[r²SCAN] IrAl3(100) surface (P42/mnm), 13.1 Å film: surface energy = 2.0 J m⁻²